First-principles data

## BiMg2GaO6 in R3, rhombohedral
r2SCAN meta-GGA results
total magnetic moment per atom: 0.00 μB/atom

## Mg3Hf5N8 in R-3m, rhombohedral
r2SCAN meta-GGA results
total magnetic moment per atom: 0.00 μB/atom

## CuInP2Se6 in P-31c, trigonal
HSE06+D3 results
total magnetic moment per atom: 0.00 μB/atom

## AlNOF4 in Pmmn, orthorhombic
r2SCAN+rVV10 results
total magnetic moment per atom: 0.00 μB/atom

## CaCuAg5 in I-4m2, tetragonal
DFT (PBEsol) results
total magnetic moment per atom: 0.00 μB/atom

## LiMg2AlSe4 in I-42m, tetragonal
HSE06 hybrid DFT results
total magnetic moment per atom: 0.00 μB/atom

## Zn3Si2P6H4 in I-42d
r2SCANh results
total magnetic moment per atom: 0.00 μB/atom

## Rb3Ag2GaS4 in P2_1/c, monoclinic
r2SCAN+rVV10 results
total magnetic moment per atom: 0.00 μB/atom